Computed values

Compound, Case, Functional, Remark, Result
a-Ta2O5 functionalized with OH at 4.7 groups/nm², "Cl atom (no bond to the surface; accepting 3 H bonds from O) of reacted SiCl4 (split into Cl3Si (on O) and Cl (with no bond to the surface)), θ = 0.79 nm⁻²", PBEsol ΔSCF on r²SCAN+rVV10 geometries, "not checked against measurements; one small patch, and a learned potential made the glass; the surface is metastable, as it has a lower form; other products may be lower", core-level Cl 2p3/2 binding-energy shift (relative to Cl bonded to Si in gaseous SiCl4) -5.01 eV
"Mo(110), with half a layer of O in threefold hollows (2×1)", "Cl atom (in ClMoO2; bonded to Mo) of the adsorbed product of the step MoO2Cl2 → MoO2Cl* + Cl*, coverage 0.89 per nm²", r²SCAN ΔSCF on r²SCAN+rVV10 geometries, not checked against measurements; the product may have lower forms, "core-level Cl 2p3/2 binding-energy shift (relative to Cl bonded to Mo in gaseous MoO2Cl2, after adding the adsorbate-free surface's work function) -3.37 eV; initial-state part of the Cl 2p3/2 shift (relative to Cl bonded to Mo in gaseous MoO2Cl2, after adding the adsorbate-free surface's work function) -0.95 eV; final-state (screening) part of the Cl 2p3/2 shift (relative to Cl bonded to Mo in gaseous MoO2Cl2, after adding the adsorbate-free surface's work function) -2.42 eV"
hydroxyl-terminated hexagonal La2O3(0001) with a surface OH density of 10.0 nm⁻², "Cl atom (bonded to 2 La of the surface; accepting 2 H bonds from O) of reacted HCl (split into Cl (on La) and H (on O)), θ = 0.83 nm⁻²", PBEsol ΔSCF on r²SCAN+rVV10 geometries, "not checked against measurements; one of several forms of this termination; the surface is metastable, as it has a lower form; other products may be lower; a little less sure, as it converged slowly", core-level Cl 2p3/2 binding-energy shift (relative to Cl bonded to H in gaseous HCl) -5.60 eV
clean Ir(111) surface, "Cl atom (in Cl2MoO; bonded to Mo) of the adsorbed product of the step MoO2Cl2 → MoOCl2* + O*, θ = 0.98 nm⁻²", RPBE ΔSCF on r²SCAN+rVV10 geometries, not checked against measurements; the product may have lower forms, "core-level Cl 2p3/2 binding-energy shift (relative to Cl bonded to Mo in gaseous MoO2Cl2, after adding the adsorbate-free surface's work function) -2.84 eV"
bare (111) face of Cu2O, "Cl atom (bonded to Si, and to Cu of the surface) of intact adsorbed SiMe3Cl, θ = 0.81 nm⁻²", HSE06 ΔSCF on r²SCAN+rVV10 geometries, "not checked against measurements; another termination may be more stable; the surface is metastable, as it has a lower form; includes a rearrangement of the slab; at best metastable, as a reacted form is lower", core-level Cl 2p3/2 binding-energy shift (relative to Cl bonded to Si in gaseous SiMe3Cl) 0.33 eV
fluorinated wurtzite ZnO(10-10) with 11.9 F per nm², "Cl atom (in BCl2; bonded to B; one of 2 alike) of reacted BCl3 (split into BCl2 (on O) and Cl (on Zn)), θ = 0.75 nm⁻²", PBEsol ΔSCF on r²SCAN+rVV10 geometries, "not checked against measurements; the surface is metastable, as it has a lower form; other products may be lower", core-level Cl 2p3/2 binding-energy shift (relative to Cl bonded to B in gaseous BCl3) -0.65 eV
"bare, unpassivated (001) surface of the monoclinic polymorph of HfO2", "Cl atom (bonded to Cl, and to Hf of the surface) of intact adsorbed Cl2, θ = 0.95 nm⁻²", PBEsol ΔSCF on r²SCAN+rVV10 geometries, "not checked against measurements; the surface is metastable, as it has a lower form; partly dissociated, with a bond stretched by over 18%; at best metastable, as a reacted form is lower; a bond of the surface opens", core-level Cl 2p3/2 binding-energy shift (relative to Cl bonded to Cl in gaseous Cl2) -3.55 eV
"Si(100)-(2×1), with one OH and one H on each dimer, and every OH on the same side of the row", "Cl atom (bonded to In; one of 3 alike) of intact adsorbed InCl3, coverage 0.85 per nm²", HSE06 ΔSCF on r²SCAN+rVV10 geometries, "not checked against measurements; the surface is metastable, as it has a lower form; less sure, as electrons probably drifted into a level that the hole pulls down", core-level Cl 2p3/2 binding-energy shift (relative to Cl bonded to In in gaseous InCl3) -2.19 eV